With DFT (PBEsol), we obtain for C at the (10-11)[1-210] symmetric tilt grain boundary in hcp Ru (one solute atom per 0.66 nm²) (remark: the same calculation in r2SCAN missed its lab check) a solute binding energy at the most stable site relative to an interstitial site in bulk Ru, negative if bound of -0.45 eV.
With DFT (PBEsol), we obtain for N at the coincidence interface of Ru(0001) with Ti-terminated TiN(111) (one solute atom per 1.01 nm², matched at 16:13 surface cells, rotated by 13.9°, TiN strained by 0.3% and 0.3%) (remark: not checked against measurements; an idealized interface, with no sites tried inside the TiN) a solute binding energy at the most stable site relative to an interstitial site in bulk Ru, negative if bound of -2.98 eV.
With r2SCAN meta-GGA, we obtain for H at the coincidence boundary between Ru (0001) and WC-prototype TaN (0001) terminated by Ta (areal solute density 1/1.01 nm⁻², commensurate 16:13 surface cells, θ = 13.9°, ε(TaN) = 2.2%, 2.2%) (remark: not checked against measurements; an idealized interface, with no sites tried inside the TaN) a solute binding energy at the most stable site relative to an interstitial site in bulk Ru, negative if bound of -0.55 eV.